1. Ti3FeAl3Si2 [P-62m], V substituting for Ti, 16.7% V: r²SCAN (remark: doubtful: the average over energy may be far from the value at the Fermi level itself, and can even change the other way) density of states within about 0.4 eV of the Fermi level 0.674 states/eV per atom
2. orthorhombic Al4PtCoRu2 [Cmmm]: GGA-PBEsol density of states within about 0.4 eV of the Fermi level 0.440 states/eV per atom, spin polarisation near the Fermi level 0.16 %, largest spin moment on one atom 0.111 μB
3. Ca2RhZn3 [R-3m]: r²SCAN-L density of states within about 0.4 eV of the Fermi level 0.591 states/eV per atom
4. rhombohedral AgAuPt2Sc4 [R-3m], neutral missing Pt atom, 32 atoms/cell: r²SCAN+SOC density of states within about 0.4 eV of the Fermi level 0.673 states/eV per atom
5. tetragonal Cu2NiPt [I-4m2], Co-on-Cu substitution (site 1 of 2), 25% Co-doped: r²SCAN (remark: doubtful: the average over energy may be far from the value at the Fermi level itself, and can even change the other way) density of states within about 0.4 eV of the Fermi level 0.877 states/eV per atom
6. Al8Si [I4/mmm], Cd substituting for Al (next to 10 Al and 2 Si), 1 in 64: HSEsol density of states within about 0.4 eV of the Fermi level 0.360 states/eV per atom
7. hexagonal Hf2AsP [P63/mmc], neutral missing As atom, 32 atoms/cell: rVV10 density of states within about 0.4 eV of the Fermi level 0.338 states/eV per atom
8. orthorhombic Cu3CoY4 [Pmm2]: SG4 density of states within about 0.4 eV of the Fermi level 0.854 states/eV per atom